First-principles data

Formula	Symmetry	System	Functional	Remark	Result
Ca3SiO	Pm-3m	-	DFT-PBE	-	mass density 2.60 g/cm3; energy above the convex hull of competing phases -13 meV/atom; atomization energy per atom 4.15 eV/atom; DOS at E$_{F}$ 0.00 per eV per atom
NaBa$_{2}$H$_{5}$	Cccm, no. 66	element: H, temperature: 600, vacancies: 2	PET-MAD, by classical dynamics	the mean slope of a curved Arrhenius plot	activation energy for H diffusion with 2% H vacancies from MD with a universal potential 0.29 eV
MgNb$_{2}$B$_{6}$	P6/mmm, no. 191	-	DFT-r2SCAN	-	formation energy per atom -0.60 eV/atom
BaBiO$_{2}$I	Cmcm, no. 63	-	DFT-r2SCAN	-	ε$_{∞}$ (r2SCAN) 4.36
BiMn$_{2}$O$_{6}$	P$\bar{3}$1m, no. 162	-	r²SCAN+U, harmonic	-	lowest ω$_{opt}$(Γ) (r2SCAN+U, < 0 if imaginary) 136 cm^-1; max. phonon frequency at q = 0 (r2SCAN+U, without NAC) 638 cm^-1; lowest vibrational frequency among modes that double the unit cell (r2SCAN with Hubbard U, negative for an unstable mode) 70 cm^-1; lowest phonon frequency ω$_{min}$ in r2SCAN+U (negative if imaginary, otherwise set to 0) 0 cm^-1; highest r2SCAN+U phonon frequency 658 cm^-1; average vibrational frequency from r2SCAN with a Hubbard U correction 379 cm^-1
CaCuSi	P6$_{3}$/mmc, no. 194	(0001) facet	DFT-r2SCAN	-	E$_{surf}$ 1.30 J/m2
cubic perovskite AgMgF$_{3}$	Pm$\bar{3}$m, no. 221	-	DFT-r2SCAN	-	incompressibility 93 GPa
SnSe:Na (N_Na = 10^17.7 cm⁻³, T$_{growth}$ = 360 °C, anion share = 1)	-	-	HSE (33% exact exchange) defect energies in mass action	-	log10 of the p-type carrier density in 1/cm³ 18.35; log10 of the compensating charge density in e/cm³ 12.15; log10 of the solubility limit in cm⁻³ 19.07; solute supersaturation Δμ -0.254 eV